First-principles data

When a two-dimensional structure of Pt1 Se2 Te2 Zr1 [Pm] (1 layer) is calculated with PBE+D3(BJ), the E<sub>form</sub> is -0.6 eV/atom.

We ran PBE+D3(BJ) on Hf2TiSe6 [C2/m] and found that its E<sub>form</sub> is -1.3 eV/atom.